## fluorosilicate glass (SiOF) with 7 atomic percent fluorine (model composition Si36F8O68), reaction Si-F + H2 → Si-H + HF of one molecule with one Si-F bond, at one 1.59 Å bond picked as typical, with the attacked Si bonded to 1 F and 3 O, and the leaving F to 1 Si, with the molecule beside it, before it reacts
r2SCAN+rVV10 results
remark: the glass is a bond-switching model
interatomic distance from the attacked Si center to the leaving-group F: 1.59 Å
distance from the molecule-derived attacking H to the attacked Si site: 4.16 Å
distance d(H–H) between the molecule's attacking atom and the atom being transferred: 0.75 Å
leaving F–transferred H separation: 3.43 Å